## Co3TaTi4 in P4/mmm, -0.8% axial strain in the [110] direction
PET-OMat-S (machine-learned potential) results
cell volume per atom: 14 Å^3/atom

## CuPt-type AlInP2, +2% axial strain in the [0001] direction
PBEsol results
cell volume per atom: 23 Å^3/atom

## AlPdIrZr in F-43m
mBEEF results
cell volume per atom: 16 Å^3/atom

## Cu9Au2Pt in P-3m1
EAM (force field) results
cell volume per atom: 13 Å^3/atom